[a mean-field microkinetic model on rev-vdW-DF2 (worse than guessing on published processes)] Ru thermal ALD on Ru(0001) with RuH2(PF3)4 as the precursor and O3 as the co-reactant, doses: 10 Pa for 2 s then 100 Pa for 10 s, with 5 s purges (remark: this model missed its lab check; no growth of Ru, with solid RuO2 favoured; that may be false, as this functional puts deposition too far uphill): net Ru atom uptake per ALD cycle at 300 °C = 0.051 atoms/nm², net Ru atom uptake per ALD cycle at 400 °C = 0.033 atoms/nm²
[a mean-field microkinetic model on RPBE//rev-vdW-DF2 (worse than guessing on published processes)] thermal ALD of RuSi on Ru/Si-terminated CsCl-type RuSi(110) from RuCp2, then SiH4, doses: 10 Pa for 2 s then 100 Pa for 10 s, with 5 s purges (remark: this model missed its lab check; growth from the precursor alone may be false; the model has no sink for the precursor's carbon, so any that stays limits growth; no growth of RuSi; that may be false, as this functional puts deposition too far uphill): net Ru atom uptake per ALD cycle at 400 °C = 0.00 atoms/nm², net Si atom uptake per ALD cycle at 400 °C = 0.00 atoms/nm²